Calculated properties

manganese-doped Si3Ge (P-4m2) containing 7.5×10²⁰ cm⁻³ of substitutional Mn_Ge (6.25% of that sublattice), ordered alloy, neutral dopants in a periodic supercell, undoped r2SCAN lattice parameters, without SOC by HSE06 on r2SCAN geometries (remark: not checked against measurements; its carriers are neither clearly free nor bound; the valence band edge is ill-defined) → minority-channel Mn d-level centroid in the conduction band, E − E_VBM 2.35 eV, minority-spin Mn d conduction-band level bottom above the VBM 1.67 eV, E_top of the minority-spin Mn d conduction-band level − E_VBM 3.23 eV, occupancy of the minority-spin Mn d resonance in the conduction band 0.0 %, percentage of the minority-spin Mn d level in the conduction band residing on the Mn atom 36 %